Computed values

According to r²SCAN+rVV10, w-GaN:La with La at 41.7% of cation sites (stress-free, one quasi-random Ga28La20N48 cell, single domain) (remark: this method missed its lab check; uncertain, as one strain is very soft) has a piezoelectric tensor component d33 of 18.4 pm/V, a piezoelectric tensor component d31 of -11.1 pm/V and a piezoelectric tensor component d15 of -29.1 pm/V.
At the transition-state theory on r²SCAN+rVV10 level, the reaction O-H* + Hf(NMe2)4 → O-Hf(NMe2)3* + HNMe2 (Hf(NMe2)4 = tetrakis(dimethylamido)hafnium) at a full inhibitor layer of (dimethylamino)trimethylsilane (bound by SiMe3(NMe2) + H* → SiC3H9* + C2H7N; 2.7 per nm²), less one molecule per cell, on amorphous WO3 with 4.1 OH/nm² (model of the native oxide on W) (1.46 nm² cell, gas at 10 Pa) (remark: not checked against measurements; from a constrained structure, not a true saddle; may be too low, as electrons probably enter the slab's coarsely sampled conduction band; one patch of a glass that a learned potential made; the top may be a constrained point on the way into the layer; with estimated vibrations) shows an Arrhenius activation energy of the reaction from the adsorbed state at 250 °C of 1.38 eV, a log10 of the prefactor of the reaction from the adsorbed state in s⁻¹ at 250 °C of 9.6, a decadic logarithm of the rate coefficient in s⁻¹ for reaction out of the adsorbed state at 250 °C of -3.8, a lg(k_rev/s⁻¹), T = 250 °C of 4.6 and a log10 of the reaction probability at 250 °C of -16.6.